DFT (r2SCAN) run on niobium manganese ruthenium germanide NbMnRuGe [F-43m, #216] finished: absorption cross section per unit volume of a small sphere in water from 400 to 700 nm = 5.2 μm²/μm³, absorption cross section per unit volume of a small sphere in water from 700 to 1350 nm = 0.67 μm²/μm³
DFT (r2SCAN) run on MgZrPd6 intermetallic [P4/mmm, #123] finished: absorption cross section per unit volume of a small sphere in water from 400 to 700 nm = 10 μm²/μm³, absorption cross section per unit volume of a small sphere in water from 700 to 1350 nm = 5.4 μm²/μm³
r2SCAN+rVV10 run on Y4GeTe3 [Cmmm, #65] finished: absorption cross section per unit volume of a small sphere in water from 400 to 700 nm = 15 μm²/μm³, absorption cross section per unit volume of a small sphere in water from 700 to 1350 nm = 14 μm²/μm³
DFT (r2SCAN) run on ScNiRuIn intermetallic [Pmmm, #47] finished: absorption cross section per unit volume of a small sphere in water from 400 to 700 nm = 16 μm²/μm³, absorption cross section per unit volume of a small sphere in water from 700 to 1350 nm = 4.2 μm²/μm³
DFT (r2SCAN) run on Sc8Ru2Pd [Imm2] finished: absorption cross section per unit volume of a small sphere in water from 400 to 700 nm = 14 μm²/μm³, absorption cross section per unit volume of a small sphere in water from 700 to 1350 nm = 4.6 μm²/μm³
DFT (r2SCAN) run on TiNbSb [Pnma] finished: absorption cross section per unit volume of a small sphere in water from 400 to 700 nm = 14 μm²/μm³, absorption cross section per unit volume of a small sphere in water from 700 to 1350 nm = 4.6 μm²/μm³
DFT (r2SCAN) run on Ti4MoFe3 intermetallic [P4/mmm, #123] finished: absorption cross section per unit volume of a small sphere in water from 400 to 700 nm = 8.2 μm²/μm³, absorption cross section per unit volume of a small sphere in water from 700 to 1350 nm = 3.6 μm²/μm³
DFT (r2SCAN) run on LaMg9Pd3 [C2/m] finished: absorption cross section per unit volume of a small sphere in water from 400 to 700 nm = 26 μm²/μm³, absorption cross section per unit volume of a small sphere in water from 700 to 1350 nm = 3.6 μm²/μm³
DFT (r2SCAN) run on Y2Pd3Pt3 intermetallic [Pmmm, #47] finished: absorption cross section per unit volume of a small sphere in water from 400 to 700 nm = 9.5 μm²/μm³, absorption cross section per unit volume of a small sphere in water from 700 to 1350 nm = 5.7 μm²/μm³
DFT (r2SCAN) run on Sr3Zn8In3 intermetallic [Immm, #71] finished: absorption cross section per unit volume of a small sphere in water from 400 to 700 nm = 16 μm²/μm³, absorption cross section per unit volume of a small sphere in water from 700 to 1350 nm = 3.4 μm²/μm³
DFT (r2SCAN) run on SrMg6Cu2 intermetallic [P4/mmm, #123] finished: absorption cross section per unit volume of a small sphere in water from 400 to 700 nm = 12 μm²/μm³, absorption cross section per unit volume of a small sphere in water from 700 to 1350 nm = 2.3 μm²/μm³
DFT (r2SCAN) run on scandium rhodium boride ScRhB4 [Cmmm, #65] finished: absorption cross section per unit volume of a small sphere in water from 400 to 700 nm = 11 μm²/μm³, absorption cross section per unit volume of a small sphere in water from 700 to 1350 nm = 6.8 μm²/μm³
DFT (r2SCAN) run on Y2InAl intermetallic [Amm2, #38] finished: absorption cross section per unit volume of a small sphere in water from 400 to 700 nm = 22 μm²/μm³, absorption cross section per unit volume of a small sphere in water from 700 to 1350 nm = 7.3 μm²/μm³
DFT (r2SCAN) run on hafnium tantalum copper silicide HfTaCu2Si4 [P4mm, #99] finished: absorption cross section per unit volume of a small sphere in water from 400 to 700 nm = 11 μm²/μm³, absorption cross section per unit volume of a small sphere in water from 700 to 1350 nm = 3.3 μm²/μm³
DFT (r2SCAN) run on Mg2Ag6Ga intermetallic [P4_2/mnm, #136] finished: absorption cross section per unit volume of a small sphere in water from 400 to 700 nm = 17 μm²/μm³, absorption cross section per unit volume of a small sphere in water from 700 to 1350 nm = 2.1 μm²/μm³
r2SCAN+rVV10 run on strontium silver bismuth antimonide Sr2Ag2BiSb [P-6m2, #187] finished: absorption cross section per unit volume of a small sphere in water from 400 to 700 nm = 11 μm²/μm³, absorption cross section per unit volume of a small sphere in water from 700 to 1350 nm = 1.4 μm²/μm³
DFT (r2SCAN) run on CuInSn4 intermetallic [C2/c, #15] finished: absorption cross section per unit volume of a small sphere in water from 400 to 700 nm = 6.8 μm²/μm³, absorption cross section per unit volume of a small sphere in water from 700 to 1350 nm = 1.6 μm²/μm³
r2SCAN+U+rVV10 run on potassium chromium iodide K2CrI4 [I4/mmm, #139] finished: absorption cross section per unit volume of a small sphere in water from 400 to 700 nm = 2.1 μm²/μm³, absorption cross section per unit volume of a small sphere in water from 700 to 1350 nm = 6.8 μm²/μm³
DFT (r2SCAN) run on calcium platinum arsenide CaPt5As [R-3, #148] finished: absorption cross section per unit volume of a small sphere in water from 400 to 700 nm = 14 μm²/μm³, absorption cross section per unit volume of a small sphere in water from 700 to 1350 nm = 4.0 μm²/μm³
DFT (r2SCAN) run on hafnium cobalt phosphide Hf6CoP2 [P-62m, #189] finished: absorption cross section per unit volume of a small sphere in water from 400 to 700 nm = 14 μm²/μm³, absorption cross section per unit volume of a small sphere in water from 700 to 1350 nm = 4.3 μm²/μm³
DFT (r2SCAN) run on tantalum niobium antimonide TaNb2Sb [P4_2/mmc, #131] finished: absorption cross section per unit volume of a small sphere in water from 400 to 700 nm = 9.9 μm²/μm³, absorption cross section per unit volume of a small sphere in water from 700 to 1350 nm = 3.7 μm²/μm³
DFT (r2SCAN) run on Zr5CP3 [P63/mcm] finished: absorption cross section per unit volume of a small sphere in water from 400 to 700 nm = 15 μm²/μm³, absorption cross section per unit volume of a small sphere in water from 700 to 1350 nm = 4.3 μm²/μm³
DFT (r2SCAN) run on Ti2Ni3Sn2 intermetallic [R3m, #160] finished: absorption cross section per unit volume of a small sphere in water from 400 to 700 nm = 9.5 μm²/μm³, absorption cross section per unit volume of a small sphere in water from 700 to 1350 nm = 4.4 μm²/μm³
DFT (r2SCAN) run on Li4CdAl3 [P-4m2] finished: absorption cross section per unit volume of a small sphere in water from 400 to 700 nm = 7.9 μm²/μm³, absorption cross section per unit volume of a small sphere in water from 700 to 1350 nm = 9.1 μm²/μm³